Simulation summary

Q: What does r2SCAN ΔSCF on r2SCAN+rVV10 geometries give for a surface W atom (bonded to 10 W, and to C and O of the adsorbate; 0.1 Å above the adsorbate-free surface's top heavy atom) beside the adsorbed product of the step Cu(acac)2 → Cu(acac)* + acac* on pristine W(110) (surface coverage 0.88 nm⁻²) (remark: its lab check passed, but had no case like this; the product may have lower forms)?
A: The W 4f7/2 BE (vs. E_F, one-point calibration to experiment) is 31.44 eV, the XPS chemical shift of W 4f7/2 from the substrate component is 0.05 eV, the W 4f7/2 core-level shift excluding final-state screening, relative to the same line of the substrate is 0.17 eV and the relaxation contribution to the W 4f7/2 chemical shift with respect to the substrate peak is -0.12 eV.